Simulation summary

According to HISS, H interstitial in amorphous SnO2 (156-atom sample no. 3, Fermi level at the conduction band minimum, against ½H2) (remark: a learned potential made the glass; not checked against measurements; includes a lasting rearrangement of the glass) has a formation energy at the most stable site (charge -1, as a hydroxyl beside two trapped electrons) of 0.09 eV.
According to r²SCAN, H interstitial in amorphous In-W-O (In:W = 5:1) (165-atom sample no. 6, Fermi level at the conduction band minimum, against ½H2) (remark: a learned potential made the glass; not checked against measurements; includes a lasting rearrangement of the glass) has a formation energy at the most stable site (charge -1, as a hydroxyl beside two trapped electrons) of -0.26 eV.
According to HSE06, interstitial H in amorphous In-Hf oxide (In:Hf = 5:1) (155-atom sample no. 2, Fermi level at the conduction band minimum, against ½H2) (remark: a learned potential made the glass; not checked against measurements) has a formation energy at the most stable site (charge +1) of -0.93 eV, a formation energy at the most stable site (charge -1, counting only the hydride at -1) of 1.00 eV and a formation energy at the most stable site (charge -1, as a hydroxyl beside two trapped electrons) of 0.59 eV.
According to HSE06, H interstitial in amorphous In-Mg-O (In:Mg = 5:1) (145-atom sample no. 5, Fermi level at the conduction band minimum, against ½H2) (remark: a learned potential made the glass; not checked against measurements) has a formation energy at the most stable site (charge +1) of -1.45 eV, a formation energy at the most stable site (charge -1, counting only the hydride at -1) of 1.09 eV and a formation energy at the most stable site (charge -1, as a hydroxyl beside two trapped electrons) of 0.65 eV.
According to DD-PBE0, H interstitial in amorphous In-W-O (In:W = 14:1) (mean over samples, Fermi level at the conduction band minimum, against ½H2) (remark: a learned potential made the glass; not checked against measurements; single trapped electrons weren't searched, and may be lower in hybrids) has a formation energy at the most stable site (charge +1) of -1.20 eV and a formation energy at the most stable site (charge -1, counting only the hydride at -1) of 0.65 eV.
At the HSE06 (relaxed in HSE06) level, H interstitial in amorphous In-Si-O (In:Si = 14:1) (152-atom sample no. 5, Fermi level at the conduction band minimum, against ½H2) (remark: a learned potential made the glass; not checked against measurements) shows a formation energy at the most stable site (charge +1) of -1.63 eV and a formation energy at the most stable site (charge -1, counting only the hydride at -1) of 1.24 eV.
At the HISS level, H at an interstitial site of a-InGaSnZnO (In:Ga:Sn:Zn = 2:1:1:2) (mean over samples, Fermi level at the conduction band minimum, against ½H2) (remark: a learned potential made the glass; not checked against measurements) shows a formation energy at the most stable site (charge +1) of -0.95 eV and a formation energy at the most stable site (charge -1, counting only the hydride at -1) of 0.51 eV.
At the HISS level, interstitial H in amorphous In-W-Zn oxide (In:W:Zn = 3:1:2) (155-atom sample no. 5, Fermi level at the conduction band minimum, against ½H2) (remark: a learned potential made the glass; not checked against measurements) shows a formation energy at the most stable site (charge +1) of -0.29 eV and a formation energy at the most stable site (charge -1, counting only the hydride at -1) of -0.48 eV.
At the DD-PBE0 level, V_O in a-In-Zn-O (In:Zn = 1:1) (162-atom sample no. 3, Fermi level at the conduction band minimum, against ½O2) (remark: a learned potential made the glass; not checked against measurements) shows a formation energy at the most stable site (charge 0) of 2.28 eV.